Computed values

vdW-DF-C09 gives Li2RbPSe2S2 (space group Fmm2) an electron effective mass m* of 0.57 m0.

PBEsol gives RbK4AuSb2 (space group R-3m) an electron effective mass m* of 0.20 m0.

LAK predicts that Li2TaNbSe6 (space group R3) has an electron effective mass m* of 0.60 m0.

PBEsol predicts that CdHgZn4S6 (space group P3m1) has an electron effective mass m* of 0.13 m0.

BEEF-vdW gives Au2Bi2O2SSe (space group P4mm) (remark: doubtful: the gap is so narrow that the bands may be inverted) an electron effective mass m* of 0.21 m0.

r2SCAN gives Pb3S2Br2 (space group C2/m) an electron effective mass m* of 0.34 m0.

r²SCAN+rVV10 gives Rb4HClBr2 (space group P2/m) (remark: doubtful) an electron effective mass m* of 0.93 m0.

r²SCAN+D4 predicts that CaIn2O4 (space group P2_1/m) has an electron effective mass m* of 0.33 m0.

LDA gives Na2HgCl2Br2 (space group C2) an electron effective mass m* of 0.38 m0.

PBEsol predicts that CsPbBiI6 (space group P312) has an electron effective mass m* of 0.57 m0.

r2SCAN predicts that Pb2SnSTeSe (space group Imm2) (remark: doubtful) has an electron effective mass m* of 0.15 m0.

TASK predicts that InGa4P2As3 (space group R3m) has an electron effective mass m* of 0.11 m0.

r²SCAN+D3(BJ)-ATM predicts that MgBiAsO4 (space group Cm) has an electron effective mass m* of 0.51 m0.

r2SCAN predicts that MgSb2O6 (space group P-31m) has an electron effective mass m* of 0.33 m0.

r2SCAN gives Li2SrBr4 (space group C2/m) an electron effective mass m* of 0.38 m0.

mBJ gives AlAsO4 (space group Cmmm) an electron effective mass m* of 0.37 m0.